Computed values

NbRh3 (111) (Pm-3m)/Mg3Sb2 (0001) (P-3m1) contact, fit 2 by r2SCAN+rVV10 with HSE06 band edges (remark: this method failed a lab check: a barrier's change between two metals on one substrate) => electron barrier -0.400 eV, hole barrier 0.918 eV
Pt2Si (101) (I4/mmm) on top of Er2O2Se (01-11) (P-3m1) by r2SCAN+rVV10 => shortest distance across 2.33 Å, interface dipole 1.15 eV